SnSi3S8 (P-4) / PET-OMAD-S (machine-learned potential) / shear modulus (Hill average) 13.40 GPa / Young's modulus (Hill average) 33.05 GPa / highest zone-centre vibration of the computed cell 561.5 cm⁻¹ / energy of mixing from SiS2 and SnS2 in the I-42d structure -2.017 meV/atom / Poisson's ratio (Hill average) 0.234 / longitudinal speed of sound in a polycrystal 3.750 km/s
CdGa4P4Se (R3m, no. 160), +1.8% [1-100]/[11-20] shear strain / r2SCAN+D3(BJ)-ATM / calculated smallest direct gap 1.675 eV
BaCaCu4Si4 (Cmmm) / DFT (LDA) / volume 16.6 Å³ per atom
RuNi2Cu (P-6m2, no. 187), under biaxial strain of -0.5% in the (11-20) plane / HSE03 / calculated band gap 0.00 eV